Computed values

r2SCAN gives Y₄Pt₉Al₂₄ [P1̄, triclinic] an electrons per atom (filled shells, Y 4d) of 2.4, a band centre from the Fermi level (filled shells, Y 4d) of -2.52 eV, an electrons per atom (filled shells, Pt 5d) of 9.0, a band centre from the Fermi level (filled shells, Pt 5d) of -4.60 eV, an electrons per atom (filled shells, Al 3p) of 2.2 and a band centre from the Fermi level (filled shells, Al 3p) of -3.81 eV. r2SCAN gives Sr₂Ir₄InGe₃ [P4̄m2, tetragonal] an electrons per atom (filled shells, Ge 4s) of 1.5, a band centre from the Fermi level (filled shells, Ge 4s) of -9.41 eV, an electrons per atom (filled shells, Ge 4p) of 2.9 and a band centre from the Fermi level (filled shells, Ge 4p) of -3.99 eV. r2SCAN gives La₃Ni₂Zn₇ [R3̄m, rhombohedral] an electrons per atom (filled shells, La 5d) of 2.9, a band centre from the Fermi level (filled shells, La 5d) of -2.03 eV, an electrons per atom (filled shells, La 4f) of 0.2, a band centre from the Fermi level (filled shells, La 4f) of -1.32 eV, an electrons per atom (filled shells, Ni 3d) of 9.0 and a band centre from the Fermi level (filled shells, Ni 3d) of -1.61 eV. r2SCAN+rVV10 predicts that Ca₂CdSb₂ [Pnma, orthorhombic] has an electrons per atom (filled shells, Cd 4d) of 10, a band centre from the valence band top (filled shells, Cd 4d) of -9.30 eV, an electrons per atom (filled shells, Sb 5s) of 1.8, a band centre from the valence band top (filled shells, Sb 5s) of -9.23 eV, an electrons per atom (filled shells, Sb 5p) of 4.8 and a band centre from the valence band top (filled shells, Sb 5p) of -2.17 eV. r2SCAN gives LiSmO2 [P21/c] an electrons per atom (filled shells, Sm 5d) of 1.3, a band centre from the valence band top (filled shells, Sm 5d) of -2.33 eV, an electrons per atom (filled shells, O 2p) of 5.0 and a band centre from the valence band top (filled shells, O 2p) of -1.68 eV. r2SCAN gives Y₉Mg₄Pt [P6₃/mmc, hexagonal] an electrons per atom (filled shells, Y 4d) of 2.1, a band centre from the Fermi level (filled shells, Y 4d) of -1.10 eV, an electrons per atom (filled shells, Pt 5d) of 8.9 and a band centre from the Fermi level (filled shells, Pt 5d) of -4.06 eV. r2SCAN+U gives FeAu₂ScO₆ [C2/c, monoclinic] an electrons per atom (filled shells, O 2p) of 5.0 and a band centre from the valence band top (filled shells, O 2p) of -3.27 eV. r2SCAN+U gives NaSr₂UF₈ [I4/mmm, tetragonal] an electrons per atom (filled shells, U 6d) of 0.9, a band centre from the valence band top (filled shells, U 6d) of -7.45 eV, an electrons per atom (filled shells, U 5f) of 3.2, a band centre from the valence band top (filled shells, U 5f) of -0.01 eV, an electrons per atom (filled shells, F 2p) of 5.7 and a band centre from the valence band top (filled shells, F 2p) of -6.70 eV. r2SCAN gives DyMnGe [Pnma] an electrons per atom (filled shells, Ge 4p) of 3.4 and a band centre from the Fermi level (filled shells, Ge 4p) of -2.73 eV. r2SCAN+rVV10 gives Ba₂BeZrS₅ [Cmc2₁, orthorhombic] an electrons per atom (filled shells, Ba 5p) of 6.0, a band centre from the valence band top (filled shells, Ba 5p) of -11.77 eV, an electrons per atom (filled shells, Zr 4d) of 2.5, an electrons per atom (filled shells, S 3p) of 5.0 and a band centre from the valence band top (filled shells, S 3p) of -1.89 eV. r2SCAN predicts that SrAu₂GaAl [P4/nmm, tetragonal] has an electrons per atom (filled shells, Au 5d) of 9.6, a band centre from the Fermi level (filled shells, Au 5d) of -5.22 eV, an electrons per atom (filled shells, Ga 4s) of 1.4, a band centre from the Fermi level (filled shells, Ga 4s) of -6.14 eV, an electrons per atom (filled shells, Ga 4p) of 2.4 and a band centre from the Fermi level (filled shells, Ga 4p) of -2.98 eV. r2SCAN+U gives Rb₂CrCl₂F₄ [I4/mmm, tetragonal] an electrons per atom (filled shells, Rb 4p) of 6.0, a band centre from the valence band top (filled shells, Rb 4p) of -8.22 eV, an electrons per atom (filled shells, Cr 3d) of 3.8, a band centre from the valence band top (filled shells, Cr 3d) of -3.07 eV, an electrons per atom (filled shells, Cl 3p) of 5.5 and a band centre from the valence band top (filled shells, Cl 3p) of -0.79 eV.